{"compound": "bare Cu(111)", "system": "surface Cu atom (bonded to H and 9 Cu, and to Si of the adsorbate; 0.1 Å above the adsorbate-free surface's top heavy atom) beside the adsorbed product of the step SiH3(NiPr2) → SiH3* + NiPr2*, coverage 1.14 per nm²", "method": "r2SCAN ΔSCF on r2SCAN+rVV10 geometries", "remark": "its lab check passed, but had no case like this; the product may have lower forms", "core-level Cu 2p3/2 binding energy (from the Fermi level, calibrated to one measured line) [eV]": 932.97, "core-level Cu 2p3/2 binding-energy shift (relative to the substrate's own line) [eV]": 0.16, "initial-state part of the Cu 2p3/2 shift (relative to the substrate's own line) [eV]": 0.21, "final-state (screening) part of the Cu 2p3/2 shift (relative to the substrate's own line) [eV]": -0.05}